First-principles data

Q: What does PBEsol give for BaSrHf₃S₈ in Cm, no. 8?
A: The cell volume per atom is 26 Å³/atom.

Q: What does LDA give for CuSiP₂ in I4̄2d, no. 122?
A: The cell volume per atom is 17 Å³/atom.

Q: What does HSE06 give for SnPbSi₂O₈ in C2/m, no. 12?
A: The calculated lowest direct bandgap is 2.714 eV.

Task: estimate the HSE06 result for BaZrPt in P4/nmm, no. 129.
Answer: calculated bandgap energy 0.0 eV

Task: estimate the r2SCAN+D3(BJ) result for ZnBiCl in Cmcm, no. 63.
Answer: minimum optical phonon frequency ω_min at the Γ point (imaginary modes negative) 20.27 cm-1

Q: What does HSE06 give for Y2Zr2Ir4AlGa in C222?
A: The N(E) within ~0.4 eV of EF is 0.519 states/eV per atom and the ω_max(Γ) of the simulation cell is 364.7 cm-1.

Q: What does HSE06 give for Dy₂CuAu in Fm3̄m, no. 225?
A: The N(E) within ~0.2 eV of EF is 2.936 states/eV per atom, the spin polarization ratio near the Fermi energy is -86.42 % and the max. atomic spin moment ms is 4.925 μB.

Task: estimate the HSE06 result for VPdNi₂Ge₂ in P4mm, no. 99.
Answer: N(E) within ~0.2 eV of EF 0.468 states/eV per atom

Task: estimate the PBEsol+DMFT result for TaIrCoAl in R3m, no. 160 (-3% biaxial strain in (110), no Poisson relaxation).
Answer: maximum dynamically screened moment of a d shell in the paramagnetic state 1.516 μB and largest instantaneous d-electron local moment 1.838 μB

Q: What does LDA give for NbNi5 in Cmmm?
A: The N(E) within ~0.2 eV of EF is 0.838 states/eV per atom.

Q: What does PBEsol give for SnPSe in Immm, no. 71?
A: The cell volume per atom is 24 Å³/atom.

Q: What does PBEsol give for Y2ZnIn in P4/mmm (+2.4% uniaxial strain along [001])?
A: The cell volume per atom is 24 Å³/atom.

Task: estimate the HSE06 result for HfTiMoAu in P4mm, no. 99.
Answer: cell volume per atom 18 Å³/atom

Q: What does PBEsol give for Fe₂MnPd in Cmmm, no. 65 (remark: not the ground state)?
A: The cell volume per atom is 12 Å³/atom.

Task: estimate the SevenNet-0 (machine-learned potential) result for Nb₂V₂CN₃ in P2/m, no. 10.
Answer: B0 285 GPa

Task: estimate the SCAN+rVV10 result for In₂Sb₂Te₃SSe₂ in Pm, no. 6.
Answer: cell volume per atom 32 Å³/atom